DFT results

compound & symmetry & case & method & remark & result \\
\hline
As$_{7}$Ga$_{3}$In$_{4}$ & R3m, No. 160 & R3m-ordered, unlike-pair fraction 43% & r2SCAN & doubtful: it includes the strain energy of another functional's geometry & relative energy taking the R3m atomic ordering with 29% unlike-species pairs as zero 0.917 meV atom⁻¹ \\
ordered BiSbSe$_{1.5}$Te$_{1.5}$ & Cm, No. 8 & under uniaxial strain of -2% in the [010] direction & PET-OMat-S+D3(BJ) (machine-learned potential) & - & volume 30.0 Å³ per atom \\
CoNbNiSi$_{2}$ & I$\bar{4}$m2, No. 119 & - & PET-OMat-S (machine-learned potential) & - & Hill shear modulus 88.54 GPa; modulus of elasticity (Hill average) 230.3 GPa; elastic stiffness constant C$_{11}$ 280.6 GPa; elastic stiffness constant C$_{12}$ 147.0 GPa; elastic stiffness constant C$_{13}$ 143.5 GPa; elastic stiffness constant C$_{33}$ 306.4 GPa \\
Ge$_{2}$Ni$_{3}$PdSi$_{2}$ & Pm, No. 6 & - & PET-OMat-S (machine-learned potential) & - & volume 13.7 Å³ per atom \\
Cd5Zn3Se8 & Cm & - & MACE-MPA-0+D3(BJ) (machine-learned potential) & - & volume 26.4 Å³ per atom \\
ordered In$_{0.25}$Ga$_{0.25}$Al$_{0.5}$N & P$\bar{4}$2m, No. 111 & under +6.75% shear between [110] and [001] & PBE & - & energy difference ΔE with respect to the unstrained lattice 21.79 meV atom⁻¹; shearing stress (τ) 8.552 GPa \\
MoN$_{2}$Nb & Pmm2, No. 25 & - & LDA & - & volume 10.1 Å³ per atom \\
chalcopyrite AgAlSe$_{2}$ & - & (110) biaxial strain, ε = +1.5% & PBE+D3(BJ) & - & lowest zone-center optical phonon frequency (negative if imaginary) 22.19 cm⁻¹ \\
Co$_{2}$KO$_{6}$Y & P4/mmm, No. 123 & - & PBEsol & - & net magnetization 0.37 μB/atom \\
AsBInP & P3m1, No. 156 & - & PBEsol & - & unit-cell edge length a 3.712 Å; lattice parameter c 6.393 Å; crystal density 5.040 g/cm3; average nearest-neighbor distance ⟨d$_{NN}$⟩ 2.148 Å \\
ordered Cs$_{0.5}$K$_{0.5}$GeBr$_{3}$ & Pm, No. 6 & under uniaxial strain of -2% in the [100] direction & HSE06@PBE & - & theoretical smallest direct gap 3.994 eV \\
Ge$_{2}$RbRu$_{2}$ & Fddd, No. 70 & (100) biaxial strain, ε = +1% & PET-MAD-S 1.6 (machine-learned potential) & - & volume 21.9 Å³ per atom \\